First-principles data

At the GGA-PBE level, WMo6C7 (Cm, #8) (biaxially strained by -1% in the (100) plane) shows a lattice constant a of 7.629 Å, a lattice constant b of 2.888 Å, a lattice constant c of 13.07 Å, a density of 9.731 g/cm³, a mean distance to the nearest neighbour of 2.176 Å and a shortest distance from W to its first shell of neighbours of 2.176 Å.

At the PBE+D3(BJ) level, CdGeO2Cl2 (Pmm2, #25) shows a lattice constant a of 3.310 Å, a lattice constant b of 3.675 Å, a lattice constant c of 8.629 Å, a density of 4.555 g/cm³ and a mean distance to the nearest neighbour of 2.136 Å.